1. SrPbBrCl3 (#25): DFT-r2SCAN (remark: doubtful) reciprocal of the direction-averaged inverse hole effective mass 1.142 m_0
2. La3Te2S (#164), at p = 2 GPa: HISS computed electronic band gap 0.00 eV
3. Ca2IrNi (#160): r2SCAN+rVV10 E_f -0.21 eV per atom
4. ordered Cd0.4Hg0.6Te (#160), (0001) biaxial strain, ε = -3%: DFT-r2SCAN average volume per atom 34.1 Å3/atom
5. Y3NiAl5 (P-62m): DFT-HSE06 computed electronic band gap 0.00 eV
6. LaBiO3 (R-3), at 2 GPa: DFT-PBEsol ε(0) 28.2
7. AuGa2 (#72): DFT-PBEsol (remark: doubtful) density ρ 10.60 g/cm^3
8. ordered Ge0.75Si0.25 (#115), +1.5% axial strain in the [001] direction: GFN1-xTB (tight binding) average volume per atom 23.8 Å3/atom
9. Zr6CuIn (Pm-3): DFT-HSE06 computed electronic band gap 0.00 eV
10. Al3InS4Se2 (Cm): DFT-r2SCAN ε(0) 7.0
11. InSn (#123), at p = 2 GPa: DFT-PBEsol DOS near E_F (about ±0.2 eV) 0.489 states/eV per atom, ⟨v_F⟩ 11.93 10⁵ m/s
12. CaO (#186): HSE06+BSE n(589 nm) with excitonic effects 1.945; vs experiment: CaO (lime, cubic, Fm-3m): refractive index = 1.837 (at 589 nm)